Calculated properties

formula	system	method	remark	net number of Si atoms deposited per unit area per cycle at 400 °C [atoms/nm²]	net number of Ti atoms deposited per unit area per cycle at 400 °C [atoms/nm²]
thermal ALD of TiSi2 on Si-terminated C49-TiSi2(021) (axes a < c < b) from Ti(CH3CH(CH3)O)4, then SiH4	doses: 10 Pa for 2 s then 100 Pa for 10 s, with 5 s purges	a mean-field microkinetic model on optB88-vdW//rev-vdW-DF2 (worse than guessing on published processes)	this model missed its lab check; growth from the precursor alone may be false; the model has no sink for the precursor's carbon, so any that stays limits growth; no growth of TiSi2, with solid SiC favoured; that may be false, as this functional puts deposition too far uphill	0.00	0.00